Computed values

thermal ALD of Ru on Ru(101̄1) using Ru(Me-amd)2(CO)₂ followed by O₂ and then H₂, doses: 10 Pa for 2 s then 100 Pa for 10 s then 100 Pa for 10 s, with 5 s purges, Me-amd: N,N'-dimethylacetamidinate | a mean-field microkinetic model on RPBE//rev-vdW-DF2 (worse than guessing on published processes) (remark: this model missed its lab check; the precursor already loosens a ligand as it lands; the model has no sink for the precursor's carbon, so any that stays limits growth; saturation is unsure, as dense layers rebuild the surface; no growth of Ru; that may be false, as this functional puts deposition too far uphill) | net Ru atom uptake per ALD cycle at 100 °C: 0.018 atoms/nm² | net Ru atom uptake per ALD cycle at 200 °C: 0.00 atoms/nm² | net Ru atom uptake per ALD cycle at 300 °C: -0.098 atoms/nm²